DFT results

At the DFT-r2SCAN level, the (110) surface of CuBS2 in Pmc21 shows a γ_surf of 0.24 J/m².
At the DFT-r2SCAN level, the CuMnS2 (1 0 0) surface in I-42d shows a γ_surf of 0.71 J/m².
According to DFT-r2SCAN, the Zn3Te2S (3 1 0) surface in Cmc2_1 has a γ_surf of 0.33 J/m².
According to DFT-r2SCAN, the SiBCP (11-21) surface in P3m1 (remark: may be polar) has a γ_surf of 2.33 J/m².
According to r2SCAN+rVV10, the (11-23) surface of In3Al2BiSb4 in R3m (remark: may be polar) has a γ_surf of 0.68 J/m².
At the DFT-r2SCAN level, the ScSbO4 (1 0 -1) surface in P2_1/c shows a γ_surf of 1.38 J/m².
At the r2SCAN+rVV10 level, the NaAgSe2 (1 1 -2) surface in C2/m (remark: perhaps lowered by a distortion) shows a γ_surf of 0.39 J/m².
According to r2SCAN+U, the Ca3WO6 (10-17) surface in R3 (remark: may be polar) has a γ_surf of 1.21 J/m².